Calculated properties

## freestanding HfO2 membrane with (110) faces and 6 cation layers, derived from the tetragonal P42/nmc polymorph, indexed with a = 3.6 Å, b = 3.6 Å, c = 5.2 Å, coverage of 4 H2O per 26 Å² on each surface
HSE06 on r²SCAN+rVV10 geometries results
remark: this method missed its lab check; some molecules are loosely bound and turn easily; sensitive to the arrangement of H; the k-mesh can miss a band edge
ionisation energy from the bulk band edge (mean of both faces): 7.35 eV